Formula, Space group, Functional, Result
Hf2TiPd2Al5, P4/mbm, r²SCAN, lightness in the CIE L*a*b* color space 79; a* (CIELAB colour) 0.00; CIELAB b* 3; CIELAB chroma 3
YInS₂, #160, r2SCAN+rVV10, band gap pressure coefficient -125 meV/GPa; calculated hydrostatic deformation potential of the gap (dE_g/dlnV) 5.51 eV; calculated a_V (lowest direct gap) 5.12 eV; bulk modulus B 44.1 GPa
ZrPt6In, P4/mmm, r²SCAN, "plasma energy 3.59 eV; rms band velocity at the Fermi level 4.06 ×10⁵ m/s; interconnect figure of merit ρλ 17.6 ×10⁻¹⁶ Ω m²; minimum plasma frequency 3.48 eV; ω_p,max 3.65 eV; electrical resistivity times electron mean free path (ρ·λ) for transport along the best axis 17.5 ×10⁻¹⁶ Ω m²"
In₅Ga₂, #2, r²SCAN, resistivity–mean free path product along the worst axis 13.9 ×10⁻¹⁶ Ω m²
Zr₅Zn, #65, r²SCAN, V/N 22 A^3/atom
BaPd₃Bi₂, #12, r²SCAN, 6p-projected electron count per Bi site in the occupied bands 3.6; occupied Bi 6p band center relative to the Fermi level -2.96 eV
ScHfIn₆, #123, r²SCAN, bulk elastic modulus 73 GPa
NiRhAu₂, #99, r²SCAN, E_f 0.1 eV atom⁻¹